Li2HgGeS2Se2 [C2]
functional: PET-OMAD-S (machine-learned potential)
volume per atom: 22 Å3/atom

InAl2B2N5 [Imm2], +1.5% uniaxial strain parallel to [001]
functional: SOGGA11
volume per atom: 9 Å3/atom

Ca2Rh3Zn [R-3m]
functional: rVV10
volume per atom: 18 Å3/atom

cubic double perovskite Sr2AlNbO6, (111) plane strained biaxially by +2%
functional: HSE06
volume per atom: 12 Å3/atom